Computed values

According to transition-state theory on RPBE//r2SCAN+rVV10, the etch step (*Si)(*SiH)2SiH + NH3(g) → (*SiH)2SiH(NH2) + *SiH (NH3 breaking the Si-Si back bond) on Si(110) with a monolayer of H (one on each outermost Si atom) (periodic slab with a lateral area of 1.25 nm²) (remark: r2SCAN+rVV10 missed its lab check on barriers) has a log10 of the rate of crossing the barrier in s⁻¹ (from the gas at 1 Torr, per free site, 25 °C) of -20.7, a log10 of the rate of crossing the barrier in s⁻¹ (from the gas at 1 Torr, per free site, 250 °C) of -10.9 and a log10 of the rate of crossing the barrier in s⁻¹ (from the gas at 1 Torr, per free site, 600 °C) of -5.5. At the rev-vdW-DF2//r2SCAN+rVV10 level, the reaction O-H* + MoCp2H2 → O-MoH(C5H5)2* + H2 (MoCp2H2 = bis(cyclopentadienyl)dihydridomolybdenum) on hydroxylated m-ZrO2(-111) with 4.5 bridging OH/nm² (lateral cell area: 1.33 nm²) (remark: not checked against measurements) shows a reaction energy (from the separated reactants to the adsorbed products) of -0.60 eV, a reaction energy (from the separated reactants to the separated products) of -0.48 eV and a desorption energy of the gaseous product of 0.12 eV. At the scalar-relativistic r2SCAN level, an isolated neutral O–I atom pair (lowest electronic state found, relative to the separated-atom limit) (remark: not checked against measurements) shows an interaction energy (0.2 Å apart) of 7803.6 eV, an interaction energy (0.25 Å apart) of 4810.4 eV, an interaction energy (0.3 Å apart) of 3169.7 eV, an interaction energy (0.35 Å apart) of 2208.9 eV, an interaction energy (0.4 Å apart) of 1591.6 eV and an interaction energy (0.45 Å apart) of 1160.9 eV. At the one-shot HSE06 on r2SCAN+rVV10 orbitals and geometries level, a freestanding AlN thin film with (0001) orientation and 3 cation layers derived from the wurtzite structure (P63mc) (2×2 supercell, 3 OH⁻ adsorbed on the positive surface and as many H⁺ on the negative surface per 33 Å² cell) (remark: not checked against measurements) shows a surface energy (mean of both faces, relative to the crystal and free H2O at 0 K) of -0.1 J/m2 and an energy relative to the bulk wurtzite (P63mc) phase and free H2O at 0 K of -22.6 meV per cation. According to transition-state theory on optB88-vdW//r2SCAN+rVV10, the reaction MoCl5 → MoCl4* + Cl* at a full inhibitor layer of aniline (bound by aniline → C6H6N* + ½ H2; 3.4 per nm²) on bare WC(0001), ending in W (0.88 nm² slab cell, gas phase at 10 Pa) (remark: not checked against measurements; each molecule is taken to wait as the bound ion; from a constrained structure, not a true saddle; the top may be a constrained point on the way into the layer; with estimated vibrations) has a log10 of the reaction probability per collision (400 °C) of 0.0. According to RPBE//rev-vdW-DF2, N2H4(ad) → 2 NH2(ad) on Rh(111) (NH precoverage: 7.9 nm⁻²) (simulation cell of 1.01 nm² in the surface plane) (remark: the layer rearranges into a higher form than its reference, and a lower one may exist; the barrier may be too high, as the path starts above the reactants' lowest state) has a reverse activation barrier from the separately adsorbed products of 0.96 eV. According to r2SCAN ΔSCF, the O atom (of those within 4 Å) whose 1s level changes most at interstitial H (charge -1) in amorphous mixed oxide of indium, gallium and zinc in the atomic proportions 10:1:1 (remark: not checked against measurements; a learned potential made the glass; some sites include a lasting rearrangement of the glass; most sites probably have a lower form) has a scatter (1σ) of the core-level O 1s binding-energy shift (over 15 sites) of 0.48 eV. According to optB88-vdW//rev-vdW-DF2, SiCl-covered Mo(110) (simulation cell of 1.12 nm² in the surface plane) has a mean formation energy per adsorbate (3.6 per nm², against SiH4(g), HCl(g) and H2(g)) of -2.47 eV, a mean formation energy per adsorbate (5.3 per nm², against SiH4(g), HCl(g) and H2(g)) of -2.42 eV, a mean formation energy per adsorbate (7.1 per nm², against SiH4(g), HCl(g) and H2(g)) of -2.40 eV, a mean formation energy per adsorbate (8.9 per nm², against SiH4(g), HCl(g) and H2(g)) of -2.17 eV and a mean formation energy per adsorbate (10.7 per nm², against SiH4(g), HCl(g) and H2(g)) of -2.01 eV. At the HISS level, near-interfacial V_O defect containing 2 added F atoms, a-HfO2 on a-In3GaZn2O8 (z = 6.4 Å into amorphous In3GaZn2O8, with z = 0 at interface 1) (remark: one site in one model; shallow levels aren't counted) shows a stable charge across the gap of amorphous In3GaZn2O8 of 0.00 e. At the r²SCAN level, an oxygen–hafnium divacancy in baddeleyite-type hafnium dioxide (-2 charge state, on the oxygen site with 3 hafnium neighbors between 2.04 and 2.14 Å) (remark: such values missed their lab check) shows an initial-state O 1s binding-energy shift from the perfect crystal (one atom 3.1 Å from the defect's centre, the 2nd highest in value of 3 sorts there) of -0.10 eV, an initial-state O 1s binding-energy shift from the perfect crystal (one atom 3.1 Å from the defect's centre, the highest in value of 3 sorts there) of 0.17 eV, an initial-state O 1s binding-energy shift from the perfect crystal (mean over 2 atoms 3.3 Å from the defect's centre, the lower in value of 2 sorts there) of -1.21 eV, an initial-state O 1s binding-energy shift from the perfect crystal (one atom 3.3 Å from the defect's centre, the higher in value of 2 sorts there) of -0.28 eV and an initial-state O 1s binding-energy shift from the perfect crystal (one atom 4.1 Å from the defect's centre) of -0.24 eV. At the r²SCAN level, an O atom (neighbours Zn at 1.90 Å (which has 4 O), In at 2.08 Å (4 O), In at 2.15 Å (5 O); 3.02 Å from the defect) at an O vacancy (charge +1; the missing O was bonded to 1 In and 2 Zn; nearest metals In at 1.9 Å, Zn at 2.4 Å, Zn at 2.7 Å, Ga at 3.2 Å and Ga at 3.4 Å) in amorphous InGaZnO4 of low density (4.75 g/cm³) (remark: not checked against measurements; a learned potential made the glass; this form is never the stable one in HSE06) shows an isotropic ¹⁷O hyperfine coupling of -87.0 MHz, a principal ¹⁷O hyperfine value (smallest in size) of -74.0 MHz, a principal ¹⁷O hyperfine value (middle in size) of -74.0 MHz and a principal ¹⁷O hyperfine value (largest in size) of -114 MHz. According to HSE06, oxygen vacancy in amorphous In–Ga–Zn–O (In:Ga:Zn = 5:1:6) (E_F at the CBM, referenced to ½O2) (remark: a learned potential made the glass; not checked against measurements) has a standard deviation over samples of the lowest formation energy plus long-range migration barrier (charge +2) of 0.30 eV. According to r2SCAN+rVV10, wurtzite AlN doped with 16.7% Lu on the cation sites ((0001) film, -2% biaxial strain, one Al40Lu8N48 SQS, lowest-barrier unconstrained switching path found, 48 f.u.) (remark: not checked against measurements) has a switching barrier of 78.7 meV per formula unit. According to LAK with a full core hole on r2SCAN geometries, an O atom (neighbours Ga at 1.82 Å (which has 4 O), Ga at 1.83 Å (4 O), In at 2.20 Å (6 O)) in amorphous mixed oxide of indium, gallium and zinc in the atomic proportions 4:2:3 (quenched structure 3, no defects, broadening of 1 eV, energy axis shifted so the ZnO peak matches experiment) (remark: such values missed their lab check; a learned potential made the glass) has an onset of the O K-edge absorption (where the cross-section reaches 0.25 Mb) of 532.38 eV, a centroid of the O K-edge absorption (over 528 to 548 eV) of 538.93 eV, a peak energy of the O K-edge absorption (1st of 3 peaks) of 534.6 eV, a peak energy of the O K-edge absorption (2nd of 3 peaks) of 537.1 eV and a peak energy of the O K-edge absorption (3rd of 3 peaks) of 546.4 eV. At the PBE0-D3(BJ)//ωB97X-D3(BJ) level, dissociative ionization of gaseous GaCl2Br into GaClBr + Cl⁺ + 2 e⁻ by electron impact (remark: not checked against measurements) shows a thermochemical threshold energy at 0 K of 16.99 eV. According to r2SCAN+rVV10, the reaction H2 → H* + H* (dissociative adsorption) on Ru(0001) with O adatoms occupying one in four hcp hollows in a (2×2) array (1.01 nm² slab cell) has a H-H distance at the transition state (a bond that the reaction breaks) of 1.23 Å and a lower bound on the transition state's imaginary frequency of 754 cm-1.